According to HSE, interstitially incorporated C close to where the Al2O3 film meets the 4H-SiC(0001) substrate (1.7 Å into the 4H-SiC from interface 2, the C face, (000-1), of 4H-SiC against Al2O3, bonded to 2 C at charge +2, bonded to 2 C + 1 Si at charge -2) (remark: one site in one model; includes a wider rearrangement of the stack; the defect moves or rebonds away from this site; not converged with the cell's size; this method missed its lab check) has a vertical level above valence band of 4H-SiC (charge 0 to -1) of 2.13 eV, a relaxation energy after the vertical transition (charge 0 to -1) of 0.46 eV, a vertical level above valence band of 4H-SiC (charge -1 to 0) of 1.18 eV, a relaxation energy after the vertical transition (charge -1 to 0) of 0.48 eV and a mass-weighted displacement ΔQ between the charge states (0/-1) of 0.9 amu^½ Å.
According to rev-vdW-DF2, the band of the O-H stretch of hydrogen-bonded OH bonded to two Al (the lower in wavenumber of 2 such; one mode per cell) at the reacting site after the step O-H* + Si(nPr)Cl3 → O-Si(nPr)Cl2* + HCl on surface-hydroxylated α-Al2O3(0001) with bridge-bonded OH at an areal density of 15.3 nm⁻² (supercell cross-section 1.4 nm²) (remark: not checked against measurements; the product may have lower forms) has an infrared intensity (per cell, field normal to the surface) of 0.0 km/mol.
According to HSE, Re on In's site in bixbyite In2O3 [Ia-3] (on the In site with 6 O neighbours at a mean 2.19 Å, net spin 1 μB at charge +3 and 2 μB at charge +2) (remark: such values missed their lab check) has a relaxation energy (charge +3, from the geometry of charge +2) of 0.98 eV, a Huang Rhys factor (charge +3, from the geometry of charge +2) of 23, an effective phonon energy (charge +3, along the +3/+2 configuration coordinate) of 38 meV, a relaxation energy (charge +2, from the geometry of charge +3) of 1.04 eV, a Huang Rhys factor (charge +2, from the geometry of charge +3) of 25 and an effective phonon energy (charge +2, along the +3/+2 configuration coordinate) of 37 meV.
At the r²SCAN level, a Ga atom (bonded to 5 O; 2.39 Å from the defect) at interstitial H (charge +1; as a hydroxyl; nearest metals Ga at 2.4 Å, In at 2.5 Å, Zn at 2.6 Å, Zn at 2.7 Å and In at 3.2 Å) in a-In–Ga–Zn–O with cation ratio In:Ga:Zn = 2:1:3 (remark: such values missed their lab check; a learned potential made the glass; includes a lasting rearrangement of the glass) shows a quadrupole coupling C_Q of ⁷¹Ga of -9.5 MHz and a field-gradient asymmetry η of 0.68.
According to DD-RSH-CAM, interstitial Cr in Zn4SeS3 [P-43m] (an ordered alloy) (remark: this charge state isn't settled) has a distance from the Cr atom to its nearest neighbour, Se (charge +2) of 2.62 Å, a distance from the Cr atom to its nearest neighbour, S (charge +1) of 2.42 Å and a distance from the Cr atom to its nearest neighbour, S (charge -1) of 2.45 Å.
According to r2SCAN+rVV10 with PBEsol's Born charges and ε∞, perovskite BaTiO3 with 4 Na for Ba and 4 Nb for Ti in 8 formula units (one quasi-random cell, stress-free, space group Cc, pseudocubic axes a ≤ b ≤ c, single domain at 0 K and fixed strain) (remark: this method missed its lab check; the cell is polar, so this may be a frozen ferroelectric's response; its force constants are noisier than usual) has a polarization induced by 1 MV/cm (along a, in the softer sense) of 12.61 μC/cm² and an energy density stored at 1 MV/cm (along a, in the softer sense) of 7.70 J/cm³.
According to r²SCAN, O vacancy near the amorphous ZrO2/amorphous Al2O3 interface (z = 0.9 Å into amorphous Al2O3, with z = 0 at interface 1) (remark: one site in one model; shallow levels aren't counted; includes a wider rearrangement of the stack; a lower structure may be missing) has a stable charge with the Fermi level at the VBM of amorphous ZrO2 of 2 e and a stable charge with the Fermi level at the CBM of amorphous ZrO2 of 0.00 e.
According to optB88-vdW on rev-vdW-DF2 geometries, an ordered monolayer of the thiol C18H38S (R-SH → RS* + ½ H2, R = octadecyl) on bare tetragonal W2N(001), of the β-Mo2N type (coverage 3.64 molecules nm⁻², 2 per surface cell) (remark: this kind of calculation missed its lab check; such changes were mostly too negative; noisy by about 0.05 eV) has a change in work function on coating of -0.65 eV.
According to HSE, a nearest-neighbor S_O–Y_Hf pair in baddeleyite-type HfO2 (charge 0, spin 1/2, on the O site with 3 Hf at a mean 2.08 Å, about C1 symmetry, nucleus: O with 3 Hf at 2.08 to 2.15 Å, 2.56 Å from the atom with the most spin) (remark: this charge is never the stable one) has a net p spin on the atom (in its PAW sphere) of 0.026 electrons.
At the rev-vdW-DF2 level, the reaction SiN(CH3)2* → N(CH3)2* + Si* on Si/Ti-terminated Ti5Si3(0001) (remark: the program warned about an electronic state) shows a N-Si distance in the transition state (breaking bond) of 2.52 Å, a magnitude of the transition state's imaginary frequency (rigid slab) of 126 cm-1, a net Bader charge on the adsorbate in the transition state of -0.48 e and a zero-point correction to the forward barrier of -0.06 eV.
At the r2SCAN+rVV10 level, the band of the bend of OH bonded to Si (mixed with the rock of NH2 bonded to Si; antisymmetric Si-N stretch of NH bonded to two Si; the 3rd highest in wavenumber of 3 such; one mode per cell) on Si2N2O (amorphous surface, NH2: 1.7 nm⁻², OH: 3.4 nm⁻², NH: 3.4 nm⁻²) (supercell cross-section 1.2 nm²) (remark: not checked against measurements; one small patch, and a learned potential made the glass) shows an infrared intensity (per cell, field normal to the surface) of 13 km/mol.
According to HSE06 on r2SCAN geometries, an H atom (of a hydroxyl; nearest O at 0.971 and 2.45 Å; its O has In at 2.24 Å (which has 6 O), In at 2.37 Å (6 O), In at 2.46 Å (6 O)) at interstitial H (charge +1; as a hydroxyl; nearest metals In at 2.7 Å, Zn at 2.7 Å, In at 2.8 Å, In at 2.9 Å and In at 3.2 Å) in amorphous InZnO_x (In/Zn = 5/1) (remark: such values missed their lab check, which had only other elements; a learned potential made the glass; includes a lasting rearrangement of the glass) has a quadrupole coupling C_Q of ²H of 0.292 MHz and a field-gradient asymmetry η of 0.02.